low-density amorphous structure of InGaZnO4 at 4.75 grams per cubic centimetre, O atom (neighbours Ga at 1.81 Å (which has 3 O), Zn at 1.94 Å (4 O), In at 2.13 Å (5 O); 3.21 Å from the defect) at an O vacancy holding two H (charge +1; as H2; the missing O was bonded to 2 In, 1 Ga and 1 Zn; nearest metals Zn at 2.2 Å, Ga at 2.3 Å, In at 2.6 Å, In at 2.6 Å and Ga at 3.2 Å) / HSE06 on r2SCAN geometries (remark: a learned potential made the glass; this form is never the stable one in HSE06) / s-orbital spin population in the atom's PAW sphere 0.003 electrons / np↑ − np↓ within the atomic PAW sphere 0.039 electrons